First-principles data

RPBE on r2SCAN geometries run on an extra Hf atom in amorphous Ti42Si8N50, relaxed from the largest voids, mean over sites (remark: the same calculation in r2SCAN missed its lab check; a learned potential made the glass; some hops end in hardly any well; single hops understate the barrier to diffusion) finished: minimum single-hop barrier = 1.70 eV, E_sol at the TS of the minimum-barrier hop (vs. bulk Hf) = 0.44 eV
RPBE on r2SCAN geometries run on B_i in amorphous Ru50Ti50, atom relaxed after insertion at the largest voids, unweighted mean over sites (remark: the same calculation in r2SCAN missed its lab check; a learned potential made the glass; single hops understate the barrier to diffusion) finished: minimum single-hop barrier = 0.75 eV
PBEsol on r2SCAN geometries run on Pd_i in amorphous Ti42Si8N50, atom relaxed after insertion at the largest voids, unweighted mean over sites (remark: the same calculation in r2SCAN missed its lab check; a learned potential made the glass; the glass settled further at some sites; single hops understate the barrier to diffusion) finished: minimum single-hop barrier = 1.34 eV
r²SCAN run on Ga_i in amorphous TaB2, atom relaxed after insertion at the largest voids, unweighted mean over sites (remark: this method missed its lab check; a learned potential made the glass; other atoms move most in some hops; single hops understate the barrier to diffusion) finished: minimum single-hop barrier = 2.43 eV